Computed values

Compound  Space group  Case  Functional  Result
Cu2ZnSnSe2Te2  Fmm2  neutral Zn-on-Cu antisite, vs. pure elements, 32 atoms/cell  PET-OMat-S (machine-learned potential)  energy of formation -0.4 eV
Ba3UAgS6  R-3c  Ta substituting for U, 1 in 4  DFT-HSE06  total spin magnetic moment of the cell 3 μB; maximum local spin moment 1.113 μB
CoPt2Al4  R-3m  -  DFT-r2SCAN  electronic DOS in a window of about ±0.4 eV centered on the Fermi energy 0.208 states/eV per atom
Hf6HgPb2  P-62m  -  DFT-r2SCAN  electronic DOS in a window of about ±0.4 eV centered on the Fermi energy 0.647 states/eV per atom
UPtGa  P-62m  substitutional Si impurity at the Ga site, 16.7% Si substitution  AM05  electronic DOS in a window of about ±0.4 eV centered on the Fermi energy 1.861 states/eV per atom; spin polarization around the Fermi energy 67.58 %; total spin magnetic moment of the cell 12.45 μB; maximum local spin moment 1.958 μB
La6In2Sb  -  (10-10)-oriented slab, film thickness ~8 Å, plane indexed on the ordered lattice, Zn replacing the outermost In atoms  DFT-PBEsol  workfunction 2.9 eV
CuAl2AsSe2  I-4m2  (100) surface, 3.9 Å film  PBEsol+D3(BJ)  calculated lowest direct bandgap 0.982 eV
CaGa2As2O7  R32  -  DFT-PBEsol  E_form -1.9 eV/atom
ordered Sr1.5Ca1.5Ga2P4  C2  -  SCAN+rVV10  electron effective mass 0.42 m_e
PdF3 (10-10) surface  P321  15.6 Å thick  DFT-HSE06  electronic DOS in a window of about ±0.2 eV centered on the Fermi energy 0.203 states/eV per atom
Y2NiAl8  P4/mmm  -  DFT-HSE06  electronic DOS in a window of about ±0.4 eV centered on the Fermi energy 0.257 states/eV per atom
NbSe4  P4/mcc  -  PET-OMat-S (machine-learned potential)  average volume per atom 23 Å3/atom